| Crystal | Space group | Theory | Result |
|---|---|---|---|
| MgNiPd2 | P4/mmm | DFT-HSE06 | energy of formation -0.42 eV per atom |
| WFe4 | I4/mmm | DFT-r2SCAN | energy of formation 0.08 eV per atom |
| CuNiGe3O8 | Cm | DFT-HSE06 | net moment 0.23 μB per atom |
| CoAgSn4 | P4/mmm | DFT-PBEsol | elastic constant C33 102.3 GPa; elastic constant C44 20.22 GPa; Poisson's ratio (Hill average) 0.369; longitudinal speed of sound in a polycrystal 3.679 km/s; transverse speed of sound in a polycrystal 1.678 km/s; elastic Debye temperature 201.3 K |